First-principles data

initially clean monoclinic HfO2(-111) with 6.9 O atoms per nm² replaced by S, 1.31 nm² cell by r2SCAN+rVV10 (remark: a rebuilt layer, which a real surface needn't reach) => mean Bader charge (added S bonded to 3 Hf) -1.17 e, mean S-Hf bond length (added S bonded to 3 Hf) 2.594 Å